Computed values

DFT-r2SCAN gives Sc2TiCu3 (space group Cmmm, #65) a mass density of 5.654 g/cm³, a mean distance to the closest neighbouring atom of 2.693 Å, a lattice parameter along the a axis of 4.509 Å, a lattice parameter b of 13.52 Å, a cell parameter along the c axis of 3.166 Å and a mean distance between the Cu site and its first-shell neighbors of 2.890 Å.

DFT-r2SCAN gives TiRu4Al3 (space group P4/mmm, #123) a mass density of 8.166 g/cm³, a mean distance to the closest neighbouring atom of 2.594 Å, a lattice parameter along the a axis of 4.246 Å, a cell parameter along the c axis of 6.012 Å and an average of the 8 shortest interatomic distances from the Ti site of 2.615 Å.

DFT-r2SCAN gives Ag2CdPbTe4 (space group I-42m) a mass density of 6.234 g/cm³, a mean distance to the closest neighbouring atom of 2.801 Å, a lattice parameter along the a axis of 6.540 Å, a cell parameter along the c axis of 13.03 Å and an average of the 4 shortest interatomic distances from the Pb site of 2.919 Å.

DFT-r2SCAN predicts that AgAuSn8 (space group C222) has a mass density of 8.127 g/cm³, a mean distance to the closest neighbouring atom of 2.897 Å, a lattice parameter along the a axis of 6.478 Å, a lattice parameter b of 12.15 Å, a cell parameter along the c axis of 6.512 Å and a mean interatomic distance between gold and its 8 nearest neighbouring atoms of 2.896 Å.

r²SCAN+D3(BJ) predicts that Bi2Te2Se (space group Cm, #8) has a mass density of 7.529 g/cm³, a mean distance to the closest neighbouring atom of 3.007 Å, a lattice parameter along the a axis of 20.87 Å, a lattice parameter b of 4.306 Å, a cell parameter along the c axis of 7.436 Å and a β angle of the conventional unit cell of 96.73 deg. Experimentally, Bi2Te2Se (kawazulite, R-3m) has a density of 8.08 g/cm³ (calculated from X-ray cell).

DFT-PBEsol gives CO2 (space group C2, #5) a mass density of 2.657 g/cm³, a mean distance to the closest neighbouring atom of 1.384 Å, a lattice parameter along the a axis of 6.053 Å, a lattice parameter b of 9.970 Å, a cell parameter along the c axis of 4.000 Å and a β angle of the conventional unit cell of 114.3 deg. When CO2 (cubic, Pa-3) is measured, the density is 1.56 g/cm³ (194 K).

DFT-PBEsol gives PTeS (space group C2/m, #12) a mass density of 4.498 g/cm³, a mean distance to the closest neighbouring atom of 2.303 Å, a lattice parameter along the a axis of 13.98 Å, a lattice parameter b of 3.668 Å, a cell parameter along the c axis of 6.055 Å and a β angle of the conventional unit cell of 115.0 deg.

DFT-r2SCAN predicts that ScAgPb (space group F-43m, #216) has a mass density of 8.365 g/cm³, a mean distance to the closest neighbouring atom of 2.853 Å, a lattice parameter along the a axis of 6.588 Å and an average of the 8 shortest interatomic distances from the Ag site of 2.853 Å.